First-principles data

r2SCAN run on IrHfSr₂O₆ [#225] finished: reflectivity (450 nm) = 15 %, reflectivity (550 nm) = 12 %, reflectivity (633 nm) = 10 %, reflectivity (650 nm) = 10 %
r2SCAN run on ScInGa2 [P4/mmm] finished: reflectivity (450 nm) = 66 %, reflectivity (550 nm) = 72 %, reflectivity (633 nm) = 71 %, reflectivity (650 nm) = 70 %